formula & system & theory & remark & electron capture cross-section σ$_n$ at room temperature via direct multiphonon emission, defect charge q = 0 before capture [cm²] \\
\hline
β-SiC & point defect Mn$_{\mathrm{Si}}$, net spin 3 μB at charge 0 and 4 μB at charge -1 & r2SCAN + one-dimensional multiphonon theory with HSE06 coupling & such values missed their lab check badly, and real capture can be far faster & 1.5e-15 \\